Calculated properties

Formula & Space group & System & Method & Result \\
\hline
Co2TaAl & Fm-3m & double counting: fixed, bands: r2scan, kelvin: 600 & r2SCAN+DMFT at 600 K with a fixed double counting, paramagnetic & DMFT-calculated electronic gap of the paramagnet 0.0 eV; maximum persistent local moment μ_loc (one Cartesian component, paramagnetic DMFT) 0.40 μ_B; largest single-axis instantaneous local moment from dynamical mean-field theory 1.40 μ_B \\
palladium selenide (Pd5Se) & C2/m & - & PBEsol+DMFT at 600 K with a fixed double counting, paramagnetic & DMFT-calculated electronic gap of the paramagnet 0.0 eV; DMFT mass enhancement 1/Z 1.11; electronic specific heat coefficient γ per formula unit from dynamical mean-field theory 12.3 mJ/(mol K²); largest single-axis instantaneous local moment from dynamical mean-field theory 0.71 μ_B; maximum persistent local moment μ_loc (one Cartesian component, paramagnetic DMFT) 0.06 μ_B \\